First-principles data

HSE06 on r2SCAN geometries gives an O atom (bonded to 1 In, 2 Ga and 1 Zn; 2.62 Å from the defect) at interstitial H (charge -1; as H on metal; nearest metals Ga at 1.6 Å, Zn at 1.8 Å, Zn at 2.5 Å, Ga at 2.6 Å and Zn at 2.7 Å) in a-InGaZnO₄ model prepared by cooling at 3 K/ps (remark: such values missed their lab check; a learned potential made the glass; usually not the lowest form at this charge) a NQCC C_Q for ¹⁷O of 2.15 MHz.